1. monoclinic HfO2 (P21/c), Si on Hf's site next to Ti on Hf's site, charge +1, spin 1/2, about C1 symmetry, nucleus: O with 3 Hf at 2.07 to 2.18 Å and 1 O at 2.16 Å, 2.16 Å from the atom with the most spin: hybrid DFT (HSE06) (remark: a lower, rearranged state exists) l = 1 component of the spin population in the atom's PAW sphere 0.406 electrons
2. wurtzite AlN (P63mc), Si on Al's site next to Ti on Al's site, charge +1, spin 1/2, about C1 symmetry, nucleus: N with 3 Al at 1.87 to 1.88 Å and 1 Ti at 2.06 Å, 2.06 Å from the atom with the most spin: hybrid DFT (HSE06) l = 1 component of the spin population in the atom's PAW sphere 0.003 electrons